Computed values

LaCr4Se8 (R-3m), AFM stacking of FM (10-10) layers by r2SCAN => density 5.142 g/cm³, mean distance to the nearest neighbour 2.550 Å